Calculated properties

crystal & space group & case & theory & remark & result \\
\hline
TaRuCo & P63/mmc, #194 & -1.5% uniaxial strain along [0001] & MACE-MPA-0 (machine-learned potential) & - & energy relative to the unstrained cell 3.715 meV/atom; uniaxial stress, positive in tension -5.717 GPa \\
BiO2 & C2/c & +3% uniaxial strain along [001], other dimensions held & DFT-LDA & - & energy relative to the unstrained cell 6.728 meV/atom; uniaxial stress, positive in tension 5.052 GPa \\
Mn3Ga2Al & Cmmm, #65 & +4.5% shear strain between [010] and [001] & hybrid DFT (HSE06) & doubtful & energy relative to the unstrained cell 4.078 meV/atom; shear stress 1.627 GPa \\
2H-WSe2 & - & +1.5% shear strain between [11-20] and [0001] & optB88-vdW & - & energy relative to the unstrained cell 0.204 meV/atom; shear stress 0.206 GPa \\